Task: estimate the r²SCAN with HSE06 band edges result for Te on Pd's site in BaPdTeO6 (space group P312) (in equilibrium with the phases into which the crystal would decompose) (remark: further charges may be stable).
Answer: formation energy with Fermi level in mid gap -0.11 eV

Q: What does r²SCAN with HSE06 band edges give for a K substitutional on Sn (K_Sn) in rutile SnO2 (growth conditions giving the lowest defect formation energy) (remark: further charges may be stable)?
A: The formation energy with Fermi level in mid gap is 8.47 eV.

Q: What does r²SCAN+rVV10 with HSE06 band edges give for a Se interstitial (Se_i) in Ba5Se4S (space group Immm) (growth conditions giving the lowest defect formation energy)?
A: The formation energy with Fermi level in mid gap is 0.95 eV.

Q: What does r²SCAN with HSE06 band edges give for a Sb substitutional on Ge (Sb_Ge) in Zr3GeO8 (space group I-42m) (growth conditions giving the lowest defect formation energy)?
A: The formation energy with Fermi level in mid gap is 0.74 eV.

Q: What does r²SCAN with HSE06 band edges give for a N-on-O antisite defect (N_O) in Zr3O3N2 (space group Cmcm) (4c site (0, 0.75, 0.25), most favorable growth conditions for this defect) (remark: further charges may be stable)?
A: The formation energy with Fermi level in mid gap is 0.48 eV.

Task: estimate the r²SCAN with HSE06 band edges result for a Sb substitutional on Sn (Sb_Sn) in BaZn3Sn4O12 (space group Im-3) (growth conditions giving the lowest defect formation energy) (remark: further charges may be stable).
Answer: formation energy with Fermi level in mid gap -1.17 eV

Q: What does r²SCAN+rVV10 with HSE06 band edges give for Mn on In's site in InSb2S4Cl (space group C2/m) (in the growth that favours it most)?
A: The formation energy with Fermi level in mid gap is 0.39 eV.

Q: What does r²SCAN with HSE06 band edges give for a W substitutional on Nb (W_Nb) in KNaLaNbO5 (space group P4/nmm) (growth conditions giving the lowest defect formation energy)?
A: The formation energy with Fermi level in mid gap is -1.18 eV.

Q: What does r²SCAN with HSE06 band edges give for N on O's site in Na2HfSi2O7 (space group P-1) (site 2i at 0.22 0.61 0.83, in the growth that favours it most) (remark: further charges may be stable)?
A: The formation energy with Fermi level in mid gap is 1.51 eV.

Q: What does r²SCAN with HSE06 band edges give for Br on F's site in La2NBr2F (space group Ibam) (in the growth that favours it most)?
A: The formation energy with Fermi level in mid gap is 1.48 eV.

Task: estimate the r²SCAN with HSE06 band edges result for an Al substitutional on Zr (Al_Zr) in HfZr3O8 (space group I-42m) (Wyckoff position 2b at (0, 0, 0.5), most favourable chemical potential limit for the defect).
Answer: formation energy with Fermi level in mid gap 0.53 eV

Q: What does r²SCAN with HSE06 band edges give for a Ti substitutional on Hf (Ti_Hf) in monoclinic HfO2 (space group P21/c) (growth conditions giving the lowest defect formation energy) (remark: further charges may be stable)?
A: The formation energy with Fermi level in mid gap is 0.44 eV.